DFT results

compound; symmetry; case; theory; remark; result; lab value
monoclinic SnWO5; Cc; 4 GPa; PBEsol; doubtful; electron band mass 1.29 m_e; -
monoclinic Na4SiGeO6; Cm; -; PET-OMat-S (machine-learned potential); -; mean atomic volume 13.9 Å3/atom; -
CdAs2; I4122; +1% biaxial strain in the (001) plane; PBE0; -; theoretical electronic band gap 1.76 eV; unstrained CdAs2 (I4122): band gap = 1.0 eV (298 K)
rhombohedral Li8PbO6; R-3; [1-100]–[0001] shear strain: +4.5%; HSE06@PBE; -; theoretical minimum direct band gap 4.152 eV; -